[r2SCAN meta-GGA] orthorhombic Ta7In (Cmmm), pressure: 6 GPa: average volume per atom = 17.9 A^3/atom
[DFT-LDA] tetragonal PtCo3Al4 (P4/mmm), ε_[110] = +0.75%, uniaxial: average volume per atom = 11.8 A^3/atom
[MACE-MPA-0 (machine-learned potential)] trigonal PbHfN2O8 (P-3): average volume per atom = 12.2 A^3/atom
[BEEF-vdW] rhombohedral Sc2AsTe (R-3m), ε_[11-20] = +2%, uniaxial: average volume per atom = 23.5 A^3/atom